Calculated properties

[RPBE-D3//r2SCAN+rVV10] AlMe3 adsorbed on amorphous SiO2 with 4.1 F per nm², adsorbed as the whole molecule, 0.69 per square nanometre (remark: not checked against measurements; one small patch, and a learned potential made the glass; counts from the monomer, though the vapour can be largely dimers; the surface is metastable, as it has a lower form; at best metastable, as a reacted form is lower in r2SCAN+rVV10): adsorption energy (negative if bound) = -0.43 eV